{"compound": "ScPtPd2", "space_group": "P4/mmm", "method": "SCAN", "E_form [eV per atom]": -1.0}
{"compound": "CoGeIrMn", "space_group": "F-43m", "system": "at 12 GPa", "method": "r2SCAN", "lattice parameter a [angstrom]": 5.827, "volumetric mass density [g/cm3]": 12.71, "average nearest-neighbor distance ⟨d_NN⟩ [angstrom]": 2.523, "shortest bond length from Co to its first coordination sphere [angstrom]": 2.523, "longest Co–X distance (X = first-shell neighbor) [angstrom]": 2.523, "ΔV/V_0 [%]": -4.819}
{"compound": "Hf2Se5TeZr", "space_group": "Cm", "method": "rVV10", "atomic volume [Å³/atom]": 27}
{"compound": "BaMgPF", "space_group": "P4/nmm", "method": "PBEsol", "remark": "without LO-TO splitting", "highest optical phonon frequency at Γ [cm^-1]": 368}
{"compound": "BiCsF6K2", "space_group": "R3", "system": "at 6 GPa", "method": "CAM-B3LYP", "atomic volume [Å³/atom]": 18}
{"compound": "GaPd", "space_group": "Pm-3m", "method": "PET-OMat-S (machine-learned potential)", "remark": "without LO-TO splitting", "highest optical phonon frequency at Γ [cm^-1]": 141}
{"compound": "Au2Mg3", "space_group": "R-3m", "method": "PET-MAD-S 1.6 (machine-learned potential)", "frequency of the lowest Γ-point optical mode (negative values denote imaginary frequencies) [cm^-1]": 40.19}
{"compound": "BaSrGe", "space_group": "F-43m", "method": "M05-2X", "calculated minimum direct band gap [eV]": 2.241}
{"compound": "Cr3TiW2", "space_group": "Amm2", "method": "r2SCAN", "remark": "without LO-TO splitting", "highest optical phonon frequency at Γ [cm^-1]": 340}
{"compound": "BiLaMnO6", "space_group": "P312", "method": "MS0", "remark": "not the ground state", "atomic volume [Å³/atom]": 14}
{"compound": "In2GaBi3", "space_group": "I-4m2", "system": "on the lattice of In2GaSb3", "method": "PBEsol", "density of states within about 0.2 eV of the Fermi energy [states/eV per atom]": 0.089}
{"compound": "Ti3Sn", "space_group": "Pm-3m", "system": "-1.6% biaxial strain in the (001) plane", "method": "PET-OMat-S (machine-learned potential)", "strain energy [meV per atom]": 0.822, "mean in-plane stress (negative in compression) [GPa]": -0.739}
{"compound": "LaBiSc2O6", "space_group": "R3", "method": "PBEsol", "calculated electronic band gap [eV]": 3.0}
{"compound": "Sn3Sb2Se6", "space_group": "P-31m", "method": "PBEsol", "E_form [eV per atom]": -0.3}
{"compound": "BrFrI2Rb2", "space_group": "Cm", "method": "HSE06", "calculated minimum direct band gap [eV]": 4.651}
{"compound": "AsBrSr2", "space_group": "R-3m", "method": "vdW-DF-cx", "atomic volume [Å³/atom]": 32}
{"compound": "BaNa2O4Pt", "space_group": "I-4m2", "method": "r2SCAN", "density of states within about 0.2 eV of the Fermi energy [states/eV per atom]": 1.201}
{"compound": "SnTa3", "space_group": "Pm-3n", "system": "-3.6% biaxial strain in the (001) plane, other dimensions held", "method": "PBEsol", "density of states within about 0.2 eV of the Fermi energy [states/eV per atom]": 1.072, "strain energy [meV per atom]": 70.57, "mean in-plane stress (negative in compression) [GPa]": -19.36}
{"compound": "Al2CuIr", "space_group": "Fm-3m", "method": "r2SCAN", "E_form [eV per atom]": -0.6}
{"compound": "lead telluride", "space_group": "P6_3/mmc", "system": "+0.8% uniaxial strain along [11-20]", "method": "GAM", "frequency of the lowest Γ-point optical mode (negative values denote imaginary frequencies) [cm^-1]": -56.03}
{"compound": "AlAsIn3P3", "space_group": "Pmm2", "method": "HSE06", "atomic volume [Å³/atom]": 25}
{"compound": "MgCa2F6", "space_group": "P-31m", "method": "r2SCAN", "remark": "doubtful: two programs disagree under PBEsol", "refractive index difference n_e − n_o": -0.040}
{"compound": "Ga2MgSrZn", "space_group": "I-4m2", "system": "at 1 GPa", "method": "PET-OMat-S (machine-learned potential)", "atomic volume [Å³/atom]": 22}
{"compound": "paraelectric barium aluminate", "system": "+3% uniaxial strain along [0001], other dimensions held", "method": "r2SCAN", "strain energy [meV per atom]": 8.389, "uniaxial tensile stress (negative in compression) [GPa]": 6.357}
{"compound": "Li2NbO6Ta", "space_group": "Amm2", "system": "-0.5% biaxial strain in the (001) plane", "method": "PET-OMat-S (machine-learned potential)", "atomic volume [Å³/atom]": 14}
{"compound": "CdGeNa2Se2Te2", "space_group": "C2", "method": "optPBE-vdW", "electron effective mass [mₑ]": 0.12}
{"compound": "BiBr5IInNa2", "space_group": "P1", "method": "MS-B86bl", "remark": "doubtful: it includes the strain energy of another functional's geometry", "E_form [eV per atom]": -1.0}
{"compound": "BiS2Sb3Te4", "space_group": "Pm", "method": "HSE06+D3(BJ)", "energy relative to the composition-weighted average of Bi2Te2S and Sb2Te2S in their R-3m forms [meV per atom]": 2.562}
{"compound": "AlRh2W", "space_group": "P4/mmm", "method": "r2SCAN", "remark": "doubtful: the average over energy may be far from the value at the Fermi level itself, and can even change the other way", "density of states within about 0.2 eV of the Fermi energy [states/eV per atom]": 0.274, "average electron speed at the Fermi level [10⁵ m/s]": 6.691}
{"compound": "Ge2HfTa2Zr", "space_group": "I4mm", "system": "+1% uniaxial strain along [110]", "method": "mBEEF", "atomic volume [Å³/atom]": 18}
{"compound": "CuAl2-type Ta2Ni", "space_group": "I4/mcm", "method": "r2SCAN", "phonon contribution to the basal-plane electrical resistivity at 300 K [uOhm cm]": 48.81, "c-axis resistivity due to electron-phonon scattering at 300 K [uOhm cm]": 30.96, "electron-phonon coupling parameter": 0.565, "electronic mean free path at T = 300 K [nm]": 3.023}
{"compound": "cubic barium zirconate", "space_group": "Pm-3m", "system": "+2% uniaxial strain along [001], other dimensions held", "method": "optB88-vdW", "strain energy [meV per atom]": 5.366, "uniaxial tensile stress (negative in compression) [GPa]": 5.472}